Compound  Symmetry  System  Theory  Remark  Result
PtNi5CoFe  Immm  -  EAM (force field)  -  isotropic shear modulus μ (Hill approximation) 70.72 GPa; polycrystalline Young's modulus (Hill) 188.8 GPa; max. Γ phonon freq. (computed cell) 305.9 cm⁻¹; mixing enthalpy with respect to Fm-3m FeCoPt6 and Fm-3m FeCoNi6 -35.99 meV per atom; Poisson's ratio (Hill) 0.335; longitudinal sound velocity vl (polycrystalline) 5.044 km s⁻¹
SnHf2Se5Te  Cm  -  HSE06+D3  -  calculated lowest direct band-gap energy E_dir 1.255 eV
Ga3Al2B3P8  P222  Ge substituting for Ga (site 2 of 2), 1 in 6  LDA  doubtful: it includes the strain energy of another functional's geometry  substitution energy E_sub 1.16 eV
B2 VRu  Pm-3m  Cu substituting for V, 12.5% Cu  HSE06  -  N(E) within ~0.4 eV of EF 0.832 states/eV per atom